Calculated properties

Compound; Symmetry; System; Method; Remark; Result
2H-aluminum nitride; -; Sb_{Al}, 1 × 10²⁰ neutral defects per cubic centimeter; PBEsol (partly with r2SCAN force constants) + T-matrix and Boltzmann transport; the same calculation in r2SCAN missed its lab check; "κL (⊥ c, 300 K) 91.6 W/mK; κph(300 K) along c 93.7 W/mK"
3C-silicon carbide; -; Ca_{Si}, q = -1, S = 1/2, no scattering by free electrons or holes; HSE06 (partly with r2SCAN force constants) + T-matrix and Boltzmann transport; "the same calculation in r2SCAN missed its lab check on dopants that give free carriers; the defect's scattering is probably a little low; leaves out scattering by the defect's spin or reorientation; may not be converged in the phonon mesh; from a small supercell, whose images affect the defect strongly"; "κL at room temperature with 1 × 10¹⁷ defects/cm³ 538 W/mK; lattice thermal conductivity κL (300 K, 1e18 defects/cm³) 511 W/mK; kL (300 K, defect conc. 1e19 cm⁻³) 402 W/mK; lattice contribution to the thermal conductivity at room temperature with 1 × 10²⁰ defects per cm³ 223 W/mK"
wurtzite GaN; P63mc; W on Ga's site, charge +3, no free-carrier scattering, 1e20 defects/cm³, averaged over directions; PBEsol (partly with r2SCAN force constants) + T-matrix and Boltzmann transport; "the same calculation in r2SCAN missed its lab check on dopants that give free carriers; the defect's scattering is probably a little low; from a small supercell, whose images affect the defect strongly"; lattice thermal conductivity κL at room temperature including only the force-constant perturbation of the defect 121 W/mK
w-indium nitride; -; O_{N}, q = +1, w/o free-carrier scattering, directional avg.; r2SCAN + T-matrix and Boltzmann transport; "this method missed its lab check on dopants that give free carriers; the defect's scattering is probably a little low"; "κL at room temperature with 1 × 10¹⁷ defects/cm³ 118 W/mK; lattice thermal conductivity κL (300 K, 1e18 defects/cm³) 117 W/mK; kL (300 K, defect conc. 1e19 cm⁻³) 115 W/mK; lattice contribution to the thermal conductivity at room temperature with 1 × 10²⁰ defects per cm³ 97.7 W/mK; kL (300 K, defect conc. 1e21 cm⁻³) 53.5 W/mK"
zinc blende Ge₀.₅Si₀.₅; -; O_{Ge}, ordered structure, neutral defect, O relaxed off-site, resembling an interstitial–vacancy pair; PBEsol (partly with r2SCAN force constants) + T-matrix and Boltzmann transport; "the same calculation in r2SCAN missed its lab check; from a small supercell, whose images affect the defect strongly; the real, disordered material conducts heat much less well; sensitive to a small gap between the defect's levels"; "κL at room temperature with 1 × 10¹⁷ defects/cm³ 108 W/mK; lattice thermal conductivity κL (300 K, 1e18 defects/cm³) 101 W/mK; kL (300 K, defect conc. 1e19 cm⁻³) 72.5 W/mK; lattice contribution to the thermal conductivity at room temperature with 1 × 10²⁰ defects per cm³ 31.4 W/mK; kL (300 K, defect conc. 1e21 cm⁻³) 10.6 W/mK"
diamond cubic Si; Fd-3m; interstitial Li, charge +1, no free-carrier scattering, 1e20 defects/cm³; PBEsol (partly with r2SCAN force constants) + T-matrix and Boltzmann transport; the same calculation in r2SCAN missed its lab check on dopants that give free carriers; "300 K lattice thermal conductivity with phonon MFPs boundary-limited to 20 nm 13.1 W/mK; 300 K lattice thermal conductivity with phonon MFPs boundary-limited to 100 nm 29.0 W/mK; 300 K lattice thermal conductivity with phonon MFPs boundary-limited to 1000 nm 58.2 W/mK"
zinc blende indium arsenide; F4̄3m, no. 216; Ta_{In}, +2 charge state, excluding phonon scattering by free carriers; PBEsol (partly with r2SCAN force constants) + T-matrix and Boltzmann transport; "the same calculation in r2SCAN missed its lab check on dopants that give free carriers; the defect's scattering is probably a little low; the change in the bonds probably reaches beyond the atoms calculated; from a small supercell, whose images affect the defect strongly; the host's gap nearly or wholly closes in this functional"; "κL at room temperature with 1 × 10¹⁷ defects/cm³ 20.8 W/mK; lattice thermal conductivity κL (300 K, 1e18 defects/cm³) 20.5 W/mK; kL (300 K, defect conc. 1e19 cm⁻³) 18.4 W/mK; lattice contribution to the thermal conductivity at room temperature with 1 × 10²⁰ defects per cm³ 11.1 W/mK; kL (300 K, defect conc. 1e21 cm⁻³) 4.68 W/mK"
indium gallium zinc oxide (ZnInGaO₄); R3m; substitutional B impurity at the Zn site, ordered model, charge +1, no free-carrier scattering, 1e20 defects/cm³, averaged over directions; r2SCAN + T-matrix and Boltzmann transport; "this method missed its lab check on dopants that give free carriers; the defect's scattering is probably a little low; the real, disordered material conducts heat much less well"; lattice thermal conductivity κL at room temperature including only the force-constant perturbation of the defect 20.1 W/mK
zinc blende boron phosphide; -; H_{P}, 1 x 10^20 uncharged defects per cm³, hydrogen relaxed away from the ideal site; r2SCAN + T-matrix and Boltzmann transport; this method missed its lab check; "phonon thermal conductivity at room temperature with the defect's mass mismatch but unchanged force constants 328 W/mK; lattice thermal conductivity κL at room temperature including only the force-constant perturbation of the defect 134 W/mK"
zinc blende gallium phosphide; F4̄3m, no. 216; vanadium substituting for Ga, neutral charge state, spin moment 2 μB, defect density 1×10²⁰ cm⁻³; PBEsol (partly with r2SCAN force constants) + T-matrix and Boltzmann transport; "the same calculation in r2SCAN missed its lab check; leaves out scattering by the defect's spin or reorientation; from a small supercell, whose images affect the defect strongly"; "300 K lattice thermal conductivity with phonon MFPs boundary-limited to 20 nm 7.11 W/mK; 300 K lattice thermal conductivity with phonon MFPs boundary-limited to 100 nm 16.5 W/mK; 300 K lattice thermal conductivity with phonon MFPs boundary-limited to 1000 nm 34.7 W/mK"
magnesium oxide (MgO); Fm3̄m, no. 225; Alᵢ, q = +3, n_def = 1 × 10²⁰ cm⁻³, no scattering by free carriers; PBEsol (partly with r2SCAN force constants) + T-matrix and Boltzmann transport; "the same calculation in r2SCAN missed its lab check on dopants that give free carriers; the defect's scattering is probably a little low"; lattice thermal conductivity κL at room temperature with the defect modeled as a massless force-constant perturbation 31.1 W/mK
carbon (C); Fd3̄m, no. 227; N_{C}, q = +1, n_def = 1 × 10²⁰ cm⁻³, no scattering by free carriers; HSE06 (partly with r2SCAN force constants) + T-matrix and Boltzmann transport; the same calculation in r2SCAN missed its lab check on dopants that give free carriers; "300 K lattice thermal conductivity with phonon MFPs boundary-limited to 20 nm 76.7 W/mK; 300 K lattice thermal conductivity with phonon MFPs boundary-limited to 100 nm 297 W/mK; 300 K lattice thermal conductivity with phonon MFPs boundary-limited to 1000 nm 1070 W/mK"
cubic boron nitride; -; Fᵢ, -1 charge state, excluding phonon scattering by free carriers; r2SCAN + T-matrix and Boltzmann transport; "this method missed its lab check on dopants that give free carriers; the defect's scattering is probably a little low"; "κL at room temperature with 1 × 10¹⁷ defects/cm³ 812 W/mK; lattice thermal conductivity κL (300 K, 1e18 defects/cm³) 795 W/mK; kL (300 K, defect conc. 1e19 cm⁻³) 669 W/mK; lattice contribution to the thermal conductivity at room temperature with 1 × 10²⁰ defects per cm³ 345 W/mK; kL (300 K, defect conc. 1e21 cm⁻³) 130 W/mK"
alpha-alumina; -; P_{O}, q = -1, w/o free-carrier scattering, directional avg.; r2SCAN + T-matrix and Boltzmann transport; "this method missed its lab check on dopants that give free carriers; the defect's scattering is probably a little low"; "κL at room temperature with 1 × 10¹⁷ defects/cm³ 39.5 W/mK; lattice thermal conductivity κL (300 K, 1e18 defects/cm³) 39.3 W/mK; kL (300 K, defect conc. 1e19 cm⁻³) 37.8 W/mK; lattice contribution to the thermal conductivity at room temperature with 1 × 10²⁰ defects per cm³ 29.1 W/mK; kL (300 K, defect conc. 1e21 cm⁻³) 15.0 W/mK"
monoclinic ZrO2; P21/c; As on Zr's site, charge -1, no free-carrier scattering, 1e20 defects/cm³, axes a < b < c; PBEsol (partly with r2SCAN force constants) + T-matrix and Boltzmann transport; "the same calculation in r2SCAN missed its lab check on dopants that give free carriers; the defect's scattering is probably a little low; the host's anharmonic force constants fit less well than usual"; "lattice contribution to the thermal conductivity parallel to a at room temperature 9.54 W/mK; lattice thermal conductivity along the b axis at room temperature 11.4 W/mK; lattice thermal conductivity κL along c* at room temperature 8.53 W/mK"
rutile tin dioxide; P4₂/mnm, no. 136; Y_{Sn}, q = -1, n_def = 1 × 10²⁰ cm⁻³, no scattering by free carriers; PBEsol (partly with r2SCAN force constants) + T-matrix and Boltzmann transport; "the same calculation in r2SCAN missed its lab check on dopants that give free carriers; the defect's scattering is probably a little low"; "κL (⊥ c, 300 K) 28.6 W/mK; κph(300 K) along c 42.2 W/mK"
c-indium oxide; -; Asᵢ, q = +3, n_def = 1 × 10²⁰ cm⁻³, no scattering by free carriers; PBEsol (partly with r2SCAN force constants) + T-matrix and Boltzmann transport; "the same calculation in r2SCAN missed its lab check on dopants that give free carriers; the defect's scattering is probably a little low; rough, as an atom is too loosely held to be harmonic"; "300 K lattice thermal conductivity with phonon MFPs boundary-limited to 20 nm 2.64 W/mK; 300 K lattice thermal conductivity with phonon MFPs boundary-limited to 100 nm 3.36 W/mK; 300 K lattice thermal conductivity with phonon MFPs boundary-limited to 1000 nm 4.04 W/mK"
zinc-blende InP; F-43m; C on In's site, charge +1, no free-carrier scattering; PBEsol (partly with r2SCAN force constants) + T-matrix and Boltzmann transport; "the same calculation in r2SCAN missed its lab check on dopants that give free carriers; the defect's scattering is probably a little low"; "κL at room temperature with 1 × 10¹⁷ defects/cm³ 51.0 W/mK; lattice thermal conductivity κL (300 K, 1e18 defects/cm³) 49.6 W/mK; kL (300 K, defect conc. 1e19 cm⁻³) 40.9 W/mK; lattice contribution to the thermal conductivity at room temperature with 1 × 10²⁰ defects per cm³ 21.4 W/mK; kL (300 K, defect conc. 1e21 cm⁻³) 9.02 W/mK"
β-silicon nitride; P6₃/m, no. 176; O_{N}, N 2c site on the threefold axis, +1 charge state, free-carrier scattering neglected, directionally averaged; r2SCAN + T-matrix and Boltzmann transport; "this method missed its lab check on dopants that give free carriers; the defect's scattering is probably a little low; this method makes the pure crystal's conductivity far too high"; "κL at room temperature with 1 × 10¹⁷ defects/cm³ 205 W/mK; lattice thermal conductivity κL (300 K, 1e18 defects/cm³) 205 W/mK; kL (300 K, defect conc. 1e19 cm⁻³) 203 W/mK; lattice contribution to the thermal conductivity at room temperature with 1 × 10²⁰ defects per cm³ 187 W/mK; kL (300 K, defect conc. 1e21 cm⁻³) 131 W/mK"
α-Ga2O3; R-3c; P on O's site, charge -1, no free-carrier scattering, averaged over directions; PBEsol (partly with r2SCAN force constants) + T-matrix and Boltzmann transport; "the same calculation in r2SCAN missed its lab check on dopants that give free carriers; the defect's scattering is probably a little low"; "κL at room temperature with 1 × 10¹⁷ defects/cm³ 15.2 W/mK; lattice thermal conductivity κL (300 K, 1e18 defects/cm³) 15.2 W/mK; kL (300 K, defect conc. 1e19 cm⁻³) 14.8 W/mK; lattice contribution to the thermal conductivity at room temperature with 1 × 10²⁰ defects per cm³ 12.1 W/mK; kL (300 K, defect conc. 1e21 cm⁻³) 6.68 W/mK"
zinc blende gallium arsenide; -; P_{Ga}, 1 × 10²⁰ neutral defects per cubic centimeter; r2SCAN + T-matrix and Boltzmann transport; this method missed its lab check; "300 K lattice thermal conductivity with phonon MFPs boundary-limited to 20 nm 5.11 W/mK; 300 K lattice thermal conductivity with phonon MFPs boundary-limited to 100 nm 8.72 W/mK; 300 K lattice thermal conductivity with phonon MFPs boundary-limited to 1000 nm 12.0 W/mK"
B3 aluminum antimonide; -; C_{Sb}, q = -1, n_def = 1 × 10²⁰ cm⁻³, no scattering by free carriers; PBEsol (partly with r2SCAN force constants) + T-matrix and Boltzmann transport; "the same calculation in r2SCAN missed its lab check on dopants that give free carriers; the defect's scattering is probably a little low"; lattice thermal conductivity κL at room temperature including only the force-constant perturbation of the defect 25.3 W/mK